Task: estimate the binary-encounter-Bethe (BEB) theory on G0W0 levels//ωB97X-D3(BJ) result for gaseous Al(NH2)2 (name: diamidoaluminium) (remark: not checked against measurements).
Answer: electron-impact ionization rate coefficient (Maxwellian electrons, kT = 2 eV) 5.8e-16 m³/s, electron-impact ionization rate coefficient (Maxwellian electrons, kT = 3 eV) 3.5e-15 m³/s, electron-impact ionization rate coefficient (Maxwellian electrons, kT = 5 eV) 1.8e-14 m³/s and electron-impact ionization rate coefficient (Maxwellian electrons, kT = 10 eV) 7.5e-14 m³/s

Q: What does binary-encounter-Bethe (BEB) theory on G0W0 levels//ωB97X-D3(BJ) give for gaseous NiMe2(tmeda) (name: dimethyl(tetramethylethylenediamine)nickel) (remark: not checked against measurements)?
A: The total electron-impact ionization cross section at 8 eV is 0.520 Å², the total electron-impact ionization cross section at 10 eV is 1.58 Å², the total electron-impact ionization cross section at 12 eV is 2.87 Å², the total electron-impact ionization cross section at 15 eV is 6.27 Å², the total electron-impact ionization cross section at 20 eV is 13.3 Å² and the total electron-impact ionization cross section at 30 eV is 24.1 Å².

Task: estimate the HISS result for an O vacancy near the interface of orthorhombic Hf₀.₅Zr₀.₅O₂(100) on amorphous Al₂O₃ (layer: amorphous Al₂O₃, distance from interface 2: 2.9 Å, bonded atoms: 3 Al) (remark: one site in one model; a metastable level in HSE06; the same calculation in HSE06 missed its lab check).
Answer: transition level above valence band of orthorhombic Hf0.5Zr0.5O2 (+1/0) 4.55 eV

Q: What does transition-state theory on r²SCAN+rVV10 give for the etch step *Ru + *Br → RuBr(g) (the Ru is an adatom, and takes Br from the terrace) on Ru(101̄0) with 1.1×10¹⁴ cm⁻² Br adsorbed on the terrace (in-plane supercell area: 0.92 nm2) (remark: not checked against measurements; another form of the site takes a further ligand with no barrier; its electronic state is in doubt; r2SCAN+rVV10's magnetism here may be an artefact; the products lie above the transition state)?
A: The log10 of the rate constant of crossing the barrier in s⁻¹ (25 °C) is 5.6, the log10 of the rate constant of crossing the barrier in s⁻¹ (250 °C) is 8.6 and the log10 of the rate constant of crossing the barrier in s⁻¹ (600 °C) is 10.1.

Task: estimate the DFT-HSE06 result for an iron interstitial defect in monoclinic HfO₂ (P2₁/c) (spin-polarized, total moment 3 μB at charge state +3 and 4 μB at charge state +2).
Answer: mass-weighted displacement ΔQ between the charge states (+3/+2) 2.10 amu^½ Å and largest displacement of an atom between the charge states (+3/+2) 0.14 Å

Task: estimate the DFT-r2SCAN result for an O atom (bonded to 1 In and 2 Ga; 2.90 Å from the defect) at interstitial H (charge -1; as H on metal; nearest metals In at 1.8 Å, Zn at 2.1 Å, Ga at 2.7 Å, Zn at 3.1 Å and Ga at 3.5 Å) in amorphous In-Ga-Zn oxide (In:Ga:Zn = 3:2:1) (remark: not checked against measurements; a learned potential made the glass; usually not the lowest form at this charge; without the cell's charged background, about 0.2 eV higher per unit of positive charge; with the core hole its sign may differ).
Answer: initial-state O 1s binding-energy shift (relative to its element's mean in the defect-free film) -0.22 eV and initial-state O 1s binding-energy shift (relative to the same atom without the defect) -0.03 eV

Q: What does rev-vdW-DF2 give for the band of the bend of CH bonded to two C (mixed with the C-C stretch of CH bonded to two C; bend of CH bonded to two C and Cu; the 4th highest in wavenumber of 8 such; one mode per cell) at the reacting site after the step aniline → NHPh* + H* (aniline dissociates at a bond to H) on bare Cu(111) surface (slab model with a cell area of 0.9 nm²) (remark: not checked against measurements; the product may have lower forms)?
A: The infrared intensity (per cell, field normal to the surface) is 0.0 km/mol.

Q: What does BEEF-vdW on rev-vdW-DF2 geometries give for an ordered monolayer of the thiol C6H6S (R-SH → RS* + ½ H2, R = phenyl) on Ta-terminated (0001) face of θ-TaN (areal density 4.48 nm⁻², 2-molecule supercell) (remark: not checked against measurements)?
A: The work function of the uncoated surface is 5.25 eV.

Task: estimate the all-electron r²SCAN ΔSCF on r²SCAN+rVV10 geometries result for an F atom (bonded to Cl; F-Cl 1.71 Å; one of 2 alike) of gaseous chlorine trifluoride (ClF3) (free molecule).
Answer: core-level F 1s binding-energy shift (relative to F bonded to H in gaseous HF) -2.00 eV

Task: estimate the optB88-vdW//rev-vdW-DF2 result for the dissociation of adsorbed SiHCl₃ into adsorbed SiCl₃ and H on Cl-covered, Si-terminated tetragonal WSi₂(112) (8.0 Cl nm⁻²) (periodic surface cell of 1.24 square nanometres) (remark: the same calculation in rev-vdW-DF2 missed its lab check on clean surfaces' barriers; the surface itself rearranges; counts from the reactant's rearranged layer; the top may be too high, as its layer is in a higher form than the reactant's; may include a further rebuilding of the surface; it binds differently on the clean surface).
Answer: energy of the transition state less that on the clean surface, both relative to the gas 2.67 eV

Task: estimate the LC-ωPBE-D3(BJ)/SMD//B3LYP-D4 result for the aqueous cleavage of the Si-O bond of Si(OH)₂-O in the ring Si(OH)₂O(SiH₂O) (a cluster model of strained SiO₂) by HF with HCl (3 additional explicit water molecules, 1 M preassociated etchant, associative pathway) (remark: this method missed its lab check; no saddle was found, so a constrained structure stands in for it; in ωB97M-V/SMD it lies below a neighboring minimum, so is no barrier from that side).
Answer: Gibbs energy of the second transition state relative to the separated reactants (Si-O breaks and H transfer, 25 °C) -22.7 kJ/mol

Q: What does DD-PBE0 on r²SCAN geometries give for lanthanum interstitial in amorphous Ta₃N₅ (charge q = +3, E_F − E_VBM = E_g/2, mean of the per-cell minimum-energy sites) (remark: not checked against measurements; a learned potential made the glass)?
A: The solution energy (against a free La atom) is -10.06 eV.

Q: What does RPBE on r²SCAN geometries give for a recoiling Al atom in AlSb (F4̄3m) (E_recoil = 9.95 eV, single run, T = 0 K, N = 144 atoms, CN = 4 (Sb), PKA direction [0.27 -0.77 1], 48° off the PKA→Sb bond vector, impact parameter b = 1.1 Å to Al 4.2 Å ahead) (remark: not checked against measurements)?
A: The energy stored in the relaxed damage is 3.89 eV.

Q: What does HSE06 (relaxed in HSE06) give for oxygen vacancy (V_O) in amorphous indium magnesium oxide with In:Mg = 5:1 (mean over sites, E_F = E_c, versus ½O₂) (remark: a learned potential made the glass; not checked against measurements; some of its traps are shallow in r2SCAN, and may ionise in a larger cell)?
A: The formation energy (charge 0) is 3.28 eV.

Q: What does HISS give for an O vacancy near the interface of orthorhombic HfO₂(100) on amorphous Al₂O₃ (layer: amorphous Al₂O₃, distance from interface 2: 5.1 Å, bonded atoms: 3 Al) (remark: one site in one model; a metastable level in HSE06; a lower structure may be missing; the same calculation in HSE06 missed its lab check)?
A: The transition level above valence band of orthorhombic HfO2 (+2/+1) is 4.10 eV.

Task: estimate the DFT-HSE06 result for a defect pair of substitutional yttrium on the aluminum site and a nitrogen vacancy in AlN (charge 0, spin 1/2, about Cs symmetry, nucleus: N with 4 Al at 1.92 to 1.93 Å and 1 Y at 2.85 Å, 2.85 Å from the atom with the most spin).
Answer: isotropic ¹⁴N hyperfine coupling a 22.1 MHz, axial ¹⁴N hyperfine coupling b (A∥ = a + 2b) 2.31 MHz, quadrupole coupling eQVzz/h of ¹⁴N 0.34 MHz, field-gradient asymmetry η 0.15, net spin on the atom (in its Voronoi cell) 0.054 electrons and net s spin on the atom (in its PAW sphere) 0.007 electrons

Q: What does PBE0-D3(BJ)/SMD//B3LYP-D4 give for the SiF₃-CH₂NH₂ cluster (modelling a low-k film, as deposited or after a plasma) undergoing Si-C bond cleavage by HF₂⁻ in water (microsolvated by 3 extra waters, 1 mol/L etchant, associative route) (remark: this method missed its lab check; no saddle was found, so a constrained structure stands in for it)?
A: The Gibbs energy of the first transition state relative to the separated reactants (Si-F forms, 25 °C) is 11.4 kJ/mol.

Q: What does r²SCAN+rVV10 on r²SCAN geometries give for the recoil ejection of AlCl from the surface of clean Al(100) + 3.1 Cl/nm² (kick along the outward normal to the group fragment of 1 Al and 1 Cl as a whole, which has 1 Al-Al and 2 Al-Cl bonds to the surface and whose Al lies 1.87 Å below the highest atom, 1.27 nm² cell at 0 K) (remark: the same calculation in r2SCAN missed its lab check on differences between elements' cohesive energies)?
A: The frozen-atom removal energy (to take neutral fragment of 1 Al and 1 Cl far away with every atom frozen) is 3.20 eV.

Task: estimate the rev-vdW-DF2//r²SCAN+rVV10 result for the etch step (*O)2Si(OH)2 + HF(g) → (*O)SiF(OH)2 + *OH (HF breaking the Si-O back bond) on amorphous SiO₂ with an OH coverage of 4.1 nm⁻² (Si site, starting Si-O bonds (Å): 1.60, 1.63, 1.64, 1.64, cell 1.45 nm²) (remark: not checked against measurements; one patch of a glass that a learned potential made; one site of one small amorphous model; the surface is metastable, as it has a lower form).
Answer: adsorption energy before reaction (negative if bound) -0.74 eV, reaction energy (from the separated reactants to the product) -0.46 eV and reaction energy (from the separated reactants to the product, at the best site found) -0.81 eV

Task: estimate the DFT-r2SCAN result for Sc on Hf's site next to Sr on Hf's site in HfZrO4 (Pc) (an ordered alloy, in its lowest form at each charge) (remark: not checked against measurements).
Answer: relaxation volume (charge -1, Fermi level at the valence band top) 14.1 Å³, relaxation volume (charge -1, Fermi level at the conduction band bottom) 12.0 Å³, slope of the formation energy with tensile biaxial strain in the (001) plane (charge -1, Fermi level at the valence band top) -178 meV/% and slope of the formation energy with tensile strain under uniaxial stress along [100] (charge -1, Fermi level at the valence band top) -68 meV/%

Task: estimate the rev-vdW-DF2 result for an ordered monolayer of C6H6O (R-OH → RO* + H*, R = phenyl, H* on a surface anion) on unmodified MgO (100) surface (areal density 3.79 nm⁻², 2-molecule supercell) (remark: this kind of calculation missed its lab check; such tilts were far too large; protons moved, so the layer isn't quite the equation's product).
Answer: mean tilt of the tails from the surface normal 47.5 degrees

Q: What does HSE06 (partly with r²SCAN force constants) + T-matrix give for a tantalum substitutional in Si (charge state +1, Ta relaxed off-center) (remark: not checked against measurements; from a small supercell, whose images affect the defect strongly)?
A: The lowest resonant phonon-scattering frequency (sharp or broad, from the scattering phase shifts) is 2.2 THz.

Task: estimate the TASK on r²SCAN+rVV10 geometries result for the TiN/o-ZrO₂/TiN stack in short circuit ((001)-oriented Pca2_1 film, Ti-terminated (111) electrodes) (8 cation planes thick, rock-salt TiN strained to fit the film, abrupt single-domain model, polarization counted from cubic fluorite, with 1 O added for each outermost cation at its top interface, polarized toward the top interface) (remark: not checked against measurements).
Answer: out-of-plane electric field in the film (negative if it opposes the polarization) 1.4 MV/cm

Task: estimate the r²SCAN + T-matrix and Boltzmann transport result for a beryllium substitutional in diamond (C) (RTA at 300 K, q = +1, S = 3/2, n_def = 1×10²⁰ cm⁻³, without phonon–carrier scattering) (remark: this method missed its lab check on dopants that give free carriers; leaves out scattering by the defect's spin or reorientation).
Answer: phonon frequency (below which 50% of the heat is carried) 7.3 THz and phonon mean free path (below which 50% of the heat is carried) 950 nm